Simulation summary

Ir in #225, (111) cleavage through a layer of substitutional Ag on Ir sites, 3.91 Ag atoms/nm² (1 per 4 primitive surface cells), charge-neutral supercell, cleaved between atomic layers 2.22 Å apart by r²SCAN+rVV10 on r²SCAN geometries (remark: not checked against measurements) -> change in the rigid work of separation per Ag atom (from the pure crystal's) -0.85 eV, peak traction (in rigid separation, estimated at r2SCAN's peak opening) 39.5 GPa, relative change in the peak traction (from the pure crystal's, estimated at r2SCAN's peak opening) -12.3 %